At the r2SCAN+rVV10//rev-vdW-DF2 level, CH3 on EtCp-precovered Mo(110) (2.3 EtCp/nm²) (1.75 nm² cell) (remark: the same calculation in rev-vdW-DF2 missed its lab check on clean surfaces) shows an adsorption energy E_ads (negative = bound) of -2.53 eV.
According to r2SCAN+rVV10//rev-vdW-DF2, Cl adatom on Ru(0001) precovered with 9.8 O atoms per nm² (1.02 nm² cell) (remark: the same calculation in rev-vdW-DF2 missed its lab check on clean surfaces) has an adsorption energy E_ads (negative = bound) of -3.44 eV and a weakening of adsorption relative to the clean surface (positive if weaker) of 0.76 eV.